Compound	Symmetry	Theory	Shear modulus G [GPa]	E [GPa]	Poisson's ratio ν	Calculated density [g/cm³]	Bulk modulus (K) [GPa]	Universal anisotropy
Ag5F	Cm	r2SCAN meta-GGA	17.8	50.0	0.41	9.41	88.2	1.7